* aktashite (Hg<sub>3</sub>Cu<sub>6</sub>As<sub>4</sub>S<sub>12</sub>): DFT-HSE06 calculated band gap 1.53 eV
* SnGe7Te8 (space group R3m): r2SCAN+rVV10 shear modulus 27 GPa, Young's modulus E 64 GPa
* MnCo10Ga9 (space group I4/m): DFT-r2SCAN (remark: the magnetic order is undecided) net magnetic moment μ 0.33 Bohr magnetons per atom
* SrZn2As2 (space group P-3m1): DFT-r2SCAN volume per atom 22.4 A^3/atom
* palladium gold boride Pd<sub>3</sub>AuB (space group Pm-3m): DFT-r2SCAN crystal density 12.15 g cm⁻³, cohesive energy E<sub>c</sub> 4.53 eV atom⁻¹, density of states at the Fermi energy 0.091 per eV per atom
* Cu2Ni2TeO6 (space group C2/m): r2SCAN+U crystal density 5.61 g cm⁻³, energy above the convex hull of competing phases 50 meV atom⁻¹
* Ruddlesden-Popper Fe<sub>2</sub>Sr<sub>3</sub>O<sub>6</sub>: DFT-r2SCAN maximum atomic magnetic moment μ<sub>max</sub> 3.57 μ_B, net magnetization 0.00 T, E(lowest non-FM order) − E(FM) -265 meV per magnetic atom
* barium scandium oxide Ba<sub>2</sub>Sc<sub>2</sub>O<sub>5</sub> (space group Cmmm), (0 0 1) face: DFT-r2SCAN γ<sub>surf</sub> 0.87 J/m2
* copper magnesium oxide CuMg<sub>4</sub>O<sub>5</sub> (space group P2<sub>1</sub>/m), (2 0 1) face: r2SCAN+U γ<sub>surf</sub> 1.14 J/m2
* Zr<sub>6</sub>Sc<sub>4</sub>KC<sub>9</sub>F<sub>2</sub> (space group R-3m): r2SCAN+rVV10 formation energy -1.27 eV atom⁻¹
* Ta2TeO8 (space group P21/c): DFT-r2SCAN K<sub>0</sub> 126 GPa
* EuWO4 (space group I41/a): DFT-r2SCAN calculated band gap 0.26 eV
* NiTiB<sub>2</sub>O<sub>6</sub> (space group R-3): r2SCANh calculated band gap 3.65 eV
* CrSi2-type Sn<sub>2</sub>Hf: DFT-r2SCAN calculated band gap 0.00 eV
* ZnNa<sub>2</sub>SiSe<sub>4</sub> (space group I-42m): DFT-HSE06 calculated direct band gap 2.98 eV
* Dy10GeSi9O34 (space group Cm): DFT-r2SCAN volume per atom 13.2 A^3/atom